Calculated properties

m-O$_{2}$Zr | LDA (remark: doubtful) | m$_{h}$* (harmonic average over directions) 2.336 m_e
hexagonal Al$_{2}$BLa (P6$_{2}$22, hexagonal), ε_[11$\bar{2}$0] = +1%, uniaxial | GGA-PBE | calculated band gap 0.00 eV
orthorhombic O$_{2}$PtS$_{2}$Sr$_{2}$ (Imm2, orthorhombic) | MACE-MPA-0 (machine-learned potential) | lowest zone-centre optic mode frequency (negative when imaginary) -88.00 cm-1
orthorhombic CGe$_{8}$Si (Imm2, orthorhombic) | LDA | cell volume per atom 19.2 Å3/atom
W2NbCrN4 (P3m1), +2% biaxial strain in the (0001) plane | r2SCAN+rVV10 | N(E) within ~0.4 eV of E$_{F}$ 0.495 states/eV per atom | strain energy per atom 17.68 meV per atom | avg. in-plane stress (+ = tension) 13.83 GPa
orthorhombic CNb$_{2}$Si (Pmmn, orthorhombic), external pressure of 12 GPa | LDA | calculated band gap 0.00 eV
SnZnO2 (P4mm) | PBE+D3(BJ) | E$_{f}$ -1.15 eV per atom
GeSi4 (R3m), +0.75% biaxial strain in the (0001) plane | Tersoff (force field) | strain energy per atom 1.487 meV per atom | avg. in-plane stress (+ = tension) 1.534 GPa
monoclinic Cu$_{3}$Ni$_{3}$Sn$_{2}$ (Pm, monoclinic), -3% biaxial strain parallel to (001) | GGA-PBE | cell volume per atom 13.4 Å3/atom
In3P2Sb (P3m1) | PET-OMAD-S+D3(BJ) (machine-learned potential) | cell volume per atom 27.3 Å3/atom
orthorhombic GaInNSb (Pmm2, orthorhombic) | GGA-PBE | bulk modulus K 63 GPa
orthorhombic BrCa$_{2}$Cl$_{5}$Rb$_{2}$ (Cmmm, orthorhombic), constrained to the Cs$_{2}$Ca$_{2}$Cl$_{5}$Br lattice | rev-vdW-DF2 | electron effective mass m* 0.41 m_e